Calculated properties

amorphous SiO2 between Ru(0001) electrodes with 1.1 more O per nm², Ru atom (bonded to 9 Ru at 2.55 to 2.75 Å; in the electrode's outer plane) in a stack by r²SCAN ΔSCF (remark: atoms' shifts narrowly missed their lab check; one small model of the interface) => Ru 3d binding-energy shift from gaseous RuO4 (Fermi-level reference for the solid, vacuum-level reference for the gas) -15.58 eV, Ru 3d core-level shift relative to the mean binding energy inside the electrode -0.46 eV
Ru(0001)/a-HfO2/Ru(0001), Ru atom (bonded to 9 Ru at 2.56 to 2.78 Å; in the electrode's outer plane) in a stack by r²SCAN ΔSCF (remark: atoms' shifts narrowly missed their lab check; one small model of the interface; the stack has a lower, rebuilt form) => Ru 3d binding-energy shift from gaseous RuO4 (Fermi-level reference for the solid, vacuum-level reference for the gas) -15.56 eV, Ru 3d core-level shift relative to the mean binding energy inside the electrode -0.42 eV